{"compound": "monoclinic Au7Ag2In2 (110) surface", "space_group": "C2/m", "system": "film thickness 18.6 Å", "method": "BLYP", "density of states within about 0.2 eV of the Fermi level [states/eV per atom]": 0.284}
{"compound": "TiCoNi2Al2", "system": "(010) film, about 12 Å thick (on the ordered crystal's own axes)", "method": "MS1", "density of states within about 0.2 eV of the Fermi level [states/eV per atom]": 0.480}
{"compound": "cubic Ta2VFe (110) surface", "space_group": "Fm-3m", "system": "film thickness 8.7 Å", "method": "MS0", "density of states within about 0.2 eV of the Fermi level [states/eV per atom]": 0.952}
{"compound": "Mg4PdAl", "space_group": "I422", "system": "(100) surface, 6.7 Å film", "method": "MS-B86bl", "remark": "doubtful", "density of states within about 0.2 eV of the Fermi level [states/eV per atom]": 0.432}
{"compound": "tetragonal Ta2Mn (001) surface", "space_group": "I4/mmm", "system": "film thickness 14.5 Å", "method": "HSE", "density of states within about 0.2 eV of the Fermi level [states/eV per atom]": 0.498}
{"compound": "tetragonal Nb8Ru", "space_group": "I4/mmm", "method": "GGA-PBEsol", "density of states within about 0.2 eV of the Fermi level [states/eV per atom]": 0.875, "shear modulus (Hill average) [GPa]": 58.63, "Young's modulus (Hill average) [GPa]": 160.3, "elastic constant C11 [GPa]": 308.3, "elastic constant C12 [GPa]": 141.3, "elastic constant C13 [GPa]": 149.7}
{"compound": "orthorhombic FeSb2", "space_group": "Pnnm", "method": "GGA-PBEsol", "density of states within about 0.2 eV of the Fermi level [states/eV per atom]": 0.502}
{"compound": "rhombohedral MgHfSn2 (10-10) surface", "space_group": "R-3m", "system": "film thickness 5.7 Å", "method": "MS-PBEl", "remark": "doubtful", "density of states within about 0.2 eV of the Fermi level [states/eV per atom]": 0.553}
{"compound": "BaIr2GaSn", "space_group": "P4/nmm", "system": "(100) surface, 8.9 Å film", "method": "r²SCAN", "density of states within about 0.2 eV of the Fermi level [states/eV per atom]": 0.477}
{"compound": "orthorhombic Sc2SbSe (100) surface", "space_group": "Pnma", "system": "film thickness 16.9 Å", "method": "GGA-PBEsol", "density of states within about 0.2 eV of the Fermi level [states/eV per atom]": 0.567}
{"compound": "Pd2Au6Al", "system": "(100) film, about 14 Å thick (on the ordered crystal's own axes), with Ag for the outermost Au", "method": "HSE", "density of states within about 0.2 eV of the Fermi level [states/eV per atom]": 0.267}
{"compound": "Ru5Rh", "system": "(100)-oriented slab, film thickness ca. 12 Å, Miller–Bravais indices {10-11} in the hexagonal parent, Ni substitution at the outermost Ru positions", "method": "HSE", "density of states within about 0.2 eV of the Fermi level [states/eV per atom]": 0.847}